| formula | symmetry | system | theory | result |
|---|---|---|---|---|
| InGa₄Sb₅ | R3m, No. 160 | -1% strain applied along the [0001] axis | GGA-PBEsol | energy relative to the unstrained cell 0.838 meV/atom; uniaxial stress, positive in tension -0.796 GPa |
| GaAlP₂ | P-4m2, No. 115 | biaxial ε_∥ = -1%, (001) plane | revPBE | energy relative to the unstrained cell 1.783 meV/atom; mean in-plane stress, positive in tension -1.309 GPa |
| Bi₂Se₃ | Pnma, No. 62 | under biaxial strain of -4.5% in the (010) plane, other dimensions fixed | LDA | energy relative to the unstrained cell 33.97 meV/atom; mean in-plane stress, positive in tension -5.244 GPa |
| LiCuAg₆O₄ | C2, No. 5 | biaxial ε_∥ = +2%, (010) plane | MACE-MPA-0+D3(BJ) (machine-learned potential) | energy relative to the unstrained cell 3.180 meV/atom; mean in-plane stress, positive in tension 1.796 GPa |
| SrPbZr₂O₆ | Pmm2, No. 25 | biaxial ε_∥ = +1.6%, (010) plane | MACE-MPA-0 (machine-learned potential) | energy relative to the unstrained cell 5.216 meV/atom; mean in-plane stress, positive in tension 3.276 GPa |
| Ga₃AlP₄ | Pmm2, No. 25 | -2% strain applied along the [001] axis | GFN1-xTB (tight binding) | energy relative to the unstrained cell 1.876 meV/atom; uniaxial stress, positive in tension -1.343 GPa |
| wurtzite CdSe | P6₃mc, No. 186 | -3% strain applied along the [0001] axis | MACE-MPA-0 (machine-learned potential) | energy relative to the unstrained cell 4.627 meV/atom; uniaxial stress, positive in tension -1.613 GPa |
| LiBiS2 | P4/mmm | +2.25% biaxial strain in the (001) plane | GGA-PBE | energy relative to the unstrained cell 8.471 meV/atom; mean in-plane stress, positive in tension 2.695 GPa |
| CuAu-type InGaAs₂ | - | -1.5% strain applied along the [110] axis | AM05 | energy relative to the unstrained cell 0.999 meV/atom; uniaxial stress, positive in tension -0.845 GPa |
| GeSi5N8 | Pm | -4.5% biaxial strain in the (001) plane | PET-MAD-S 1.6 (machine-learned potential) | energy relative to the unstrained cell 64.47 meV/atom; mean in-plane stress, positive in tension -22.70 GPa |
| YSc₂AlN₄ | C2/m, No. 12 | biaxial ε_∥ = +2%, (100) plane | GGA-PBE | energy relative to the unstrained cell 11.28 meV/atom; mean in-plane stress, positive in tension 7.593 GPa |
| MnFeNi | I4mm | +1.5% biaxial strain in the (001) plane | MEAM (force field) | energy relative to the unstrained cell 2.539 meV/atom; mean in-plane stress, positive in tension 2.218 GPa |